At the HSE06 level, Cu1 Ir2 Zr1 (space group P4/mmm) shows a DOS near E_F (about ±0.2 eV) of 0.595 states/eV per atom, a mean magnitude of the group velocity on the Fermi surface of 4.285 10⁵ m/s, an arithmetic mean of the Voigt and Reuss shear moduli of 107.7 GPa, an isotropic Young's modulus in the Voigt–Reuss–Hill (VRH) scheme of 280.1 GPa, an elastic tensor component C11 of 344.2 GPa and an elastic tensor component C12 of 165.6 GPa.
According to TM, As1 C1 Li1 O1 (space group Cmcm) (remark: doubtful: it includes the strain energy of another functional's geometry) has a ΔE_f of -0.44 eV per atom.
At the r2SCAN level, ordered MgSe₀.₄S₀.₂Te₀.₄ (space group Cm) shows a crystallographic density D_x of 3.335 g/cc, an average distance from each atom to its closest neighbor of 2.573 Å, a unit cell dimension a of 22.55 Å, a cell length b of 4.310 Å, a cell parameter along the c axis of 6.026 Å and an angle between the a and c axes of the conventional cell of 105.5 °.
According to r²SCAN+D3(BJ), Sr2CdBr6 (space group P-31m) (at 1.5 GPa) has a theoretical E_g (direct) of 3.653 eV.
According to PBEsol, C4 Ca3 Co1 (space group C2/m) (remark: without LO-TO splitting) has a highest Γ-point phonon frequency of 1625 cm^-1.
According to HSE06, ordered Ga₀.₅Al₀.₅BN₂ (space group Amm2) (-2.25% biaxial strain in the (001) plane, other dimensions held) has a theoretical E_g (direct) of 4.646 eV, an E_strained − E_unstrained of 17.62 meV atom⁻¹ and a mean biaxial stress (tension positive) of -15.67 GPa.
At the GW (G0W0 from HSE06) level, GeSi2 (space group P-3m1) (+1% biaxial strain in the (0001) plane) shows a theoretical VBM–CBM gap of 1.22 eV.
According to LDA, 8H-ZnS (at 3 GPa) has a theoretical VBM–CBM gap of 2.61 eV. As measured, ZnS (8H, P63mc) at ambient pressure has a band gap of 3.83 eV.
At the HSE06 level, ordered Sc₂In₀.₅Al₀.₅ (space group P6̄m2) shows a ΔE_f of -0.42 eV per atom.
According to HSE06, Bi4 O4 S1 Te1 (space group Cmmm) has an average distance d_avg from S to the 22 nearest atoms of 3.647 Å.
At the RPA@r²SCAN level, Au1 Nb1 Ti2 (space group P4/mmm) shows a ΔE_f of -0.24 eV per atom.
According to WC, Cd3PI3 (space group Pm) has an atomic volume of 35.4 Å3/atom.